Simulation summary

r2SCAN+rVV10 predicts that a freestanding Hf0.5Zr0.5O2 membrane with (-111) faces and 8 cation layers, derived from the monoclinic P21/c polymorph (interleaved Hf and Zr atomic planes, adsorbate-free) (remark: not checked against measurements) has an average nearest-neighbour bond length in cation plane 7 starting from the higher-vacuum-level face of 2.134 Å and an average nearest-neighbour bond length in cation plane 8 starting from the higher-vacuum-level face of 2.114 Å.